Computed values

mBJ run on HfZr₂TiO₈ (#35), -4.5% biaxial strain parallel to (001) finished: hole effective mass m_h* harmonically averaged over directions = 2.352 m₀